{"formula": "(0 0 1) MgSiO3 surface", "sg": "C2/m", "case": "22.2 Å film", "xc": "DFT-r2SCAN", "E_surf [J m⁻²]": 1.70}
{"formula": "thortveitite (Sc2Si2O7)", "case": "(1 1 0) surface plane, 5.1 Å film", "xc": "SevenNet-0 (machine-learned potential)", "E_surf [J m⁻²]": 0.95}
{"formula": "cobalt nickel silicide CoNiSi4", "sg": "C2/m", "case": "(0 0 1) surface plane, 6.4 Å film", "xc": "DFT-r2SCAN", "remark": "doubtful: it includes the strain energy of another functional's geometry", "E_surf [J m⁻²]": 1.96}
{"formula": "(0 0 1) rock-salt HfC surface", "case": "11.6 Å film", "measured": "HfC (phase not stated): mean surface energy = 2.13 J/m² (1723 K, multiphase equilibrium)", "xc": "DFT-PBE", "E_surf [J m⁻²]": 1.72}
{"formula": "nickel germanide Ni2Ge", "sg": "P6_3/mmc", "case": "(11-20) surface plane, 4.0 Å film", "xc": "revPBE", "E_surf [J m⁻²]": 1.43}
{"formula": "(0 0 1) face-centered cubic La surface", "case": "5.1 Å film", "xc": "DFT-PBE", "remark": "doubtful: it includes the strain energy of another functional's geometry", "E_surf [J m⁻²]": 0.73}
{"formula": "MnFePdNi intermetallic", "sg": "Ama2", "case": "(1 0 0) surface plane, 8.6 Å film", "xc": "PET-OMat-S (machine-learned potential)", "E_surf [J m⁻²]": 1.58}
{"formula": "GaNb4Se8", "sg": "F-43m", "case": "(001) surface, 15.5 Å film", "xc": "DFT-PBEsol", "E_surf [J m⁻²]": 0.40}
{"formula": "strontium calcium titanium oxide SrCaTi2O6", "sg": "I-42m", "case": "(1 0 0) surface plane, 8.1 Å film", "xc": "DFT-PBE", "remark": "doubtful: it includes the strain energy of another functional's geometry", "E_surf [J m⁻²]": 0.99}
{"formula": "Au3Zn intermetallic", "sg": "Pm-3m", "case": "(1 1 1) surface plane, 11.6 Å film", "xc": "DFT-PBE", "remark": "doubtful: it includes the strain energy of another functional's geometry", "E_surf [J m⁻²]": 0.63}
{"formula": "(11-20) In3Al2PAs4 surface", "sg": "R3m", "case": "6.3 Å film", "xc": "SCAN", "remark": "doubtful: it includes the strain energy of another functional's geometry", "E_surf [J m⁻²]": 0.68}
{"formula": "(1 0 0) Pt2Mo-type VNi2 surface", "sg": "Immm", "case": "3.7 Å film", "xc": "DFT-PBEsol", "E_surf [J m⁻²]": 2.93}
{"formula": "(0 0 1) C49 HfSi2 surface", "case": "9.1 Å film", "xc": "DFT-PBEsol", "E_surf [J m⁻²]": 1.73}
{"formula": "AgCuAl2 intermetallic", "sg": "R3m", "case": "(11-20) surface plane, 5.8 Å film", "xc": "DFT-r2SCAN", "remark": "doubtful: it includes the strain energy of another functional's geometry", "E_surf [J m⁻²]": 1.08}
{"formula": "(0 1 0) SnSiO4 surface", "sg": "Cmmm", "case": "6.5 Å film", "xc": "DFT-PBE", "E_surf [J m⁻²]": 0.88}
{"formula": "NiSi2", "sg": "Fm-3m", "case": "(110) surface, 5.8 Å film", "xc": "DFT-PBE", "E_surf [J m⁻²]": 1.26}
{"formula": "IrPt3 intermetallic", "sg": "P4/mmm", "case": "(1 1 0) surface plane, 7.9 Å film", "xc": "DFT-PBE", "E_surf [J m⁻²]": 2.04}
{"formula": "(1 0 1) Bi2O2Se surface", "sg": "I4/mmm", "case": "7.4 Å film", "xc": "DFT-PBEsol", "E_surf [J m⁻²]": 0.47}
{"formula": "Li9Al4 intermetallic", "sg": "P-1", "case": "(1 0 0) surface plane, 8.7 Å film", "xc": "DFT (LDA)", "remark": "doubtful: it includes the strain energy of another functional's geometry", "E_surf [J m⁻²]": 1.10}
{"formula": "MnNbP2", "sg": "P-3m1", "case": "(10-10) surface, 11.3 Å film", "xc": "DFT-PBEsol", "E_surf [J m⁻²]": 1.77}
{"formula": "CdIn3 intermetallic", "sg": "P6_3/mmc", "case": "(0001) surface plane, 5.4 Å film", "xc": "DFT-PBE", "E_surf [J m⁻²]": 0.31}
{"formula": "(1 0 0) Ga3NAs2 surface", "sg": "Imm2", "case": "7.5 Å film", "xc": "r2SCAN+D4", "remark": "doubtful: it includes the strain energy of another functional's geometry", "E_surf [J m⁻²]": 0.77}
{"formula": "rock-salt TiC", "sg": "Fm-3m", "case": "(001) surface, 12.9 Å film", "measured": "TiC (Fm-3m): mean surface energy = 1.19 J/m² (face)", "xc": "DFT-PBEsol", "E_surf [J m⁻²]": 1.88}
{"formula": "(1 0 0) chalcostibite CuSbS2 surface", "case": "6.0 Å film", "xc": "DFT-PBE", "remark": "doubtful: it includes the strain energy of another functional's geometry", "E_surf [J m⁻²]": 0.39}
{"formula": "Pb5Se3Te2", "sg": "C2/m", "case": "(100) surface, 19.1 Å film", "xc": "vdW-DF", "remark": "doubtful: it includes the strain energy of another functional's geometry", "E_surf [J m⁻²]": 0.38}
{"formula": "TiO2(B)", "case": "(0 0 1) surface plane, 12.7 Å film", "measured": "TiO2 (rutile, P42/mnm): mean surface energy = 2.2 J/m² (surface enthalpy)", "xc": "LAK", "remark": "doubtful: it includes the strain energy of another functional's geometry", "E_surf [J m⁻²]": 0.65}
{"formula": "cadmium zinc oxide CdZnO2", "sg": "R3m", "case": "(11-20) surface plane, 6.9 Å film", "xc": "DFT-PBE", "E_surf [J m⁻²]": 0.61}
{"formula": "(1 1 0) CsCl-type CsI surface", "sg": "Pm-3m", "case": "16.5 Å film", "xc": "revPBE+D3", "remark": "doubtful: it includes the strain energy of another functional's geometry", "E_surf [J m⁻²]": 0.25}
{"formula": "(1 1 0) In2PAs surface", "sg": "I-42d", "case": "8.6 Å film", "xc": "DFT-PBEsol", "remark": "doubtful: it includes the strain energy of another functional's geometry", "E_surf [J m⁻²]": 0.59}
{"formula": "Ti2MoAl intermetallic", "sg": "Fm-3m", "case": "(1 1 0) surface plane, 6.7 Å film", "xc": "DFT-PBE", "remark": "doubtful: it includes the strain energy of another functional's geometry", "E_surf [J m⁻²]": 2.08}
{"formula": "indium aluminum antimonide InAlSb2", "sg": "R3m", "case": "(11-20) surface plane, 11.4 Å film", "xc": "r2SCAN+rVV10", "remark": "doubtful: it includes the strain energy of another functional's geometry", "E_surf [J m⁻²]": 0.62}
{"formula": "CuPt-ordered In2AsSb", "sg": "R3m", "case": "(11-20) surface, 8.9 Å film", "xc": "PBEsol+D3(BJ)", "remark": "doubtful: it includes the strain energy of another functional's geometry", "E_surf [J m⁻²]": 0.67}